Simulation summary

Q: What does r2SCAN+SOC give for orthorhombic In4AlAs5 in No. 44 (remark: doubtful: it includes the strain energy of another functional's geometry)?
A: The formation energy is -0.44 eV atom⁻¹.

Q: What does HSE06 give for rhombohedral cadmium tin nitride in No. 166 (remark: doubtful: it includes the strain energy of another functional's geometry)?
A: The formation energy is 0.40 eV atom⁻¹.

Task: estimate the BEEF-vdW result for LaZrCu2Sb2 in P-3m1.
Answer: formation energy -0.56 eV atom⁻¹

Q: What does r2SCAN give for triclinic Sr2Ga2Al2Te5S3 in No. 1?
A: The formation energy is -1.14 eV atom⁻¹.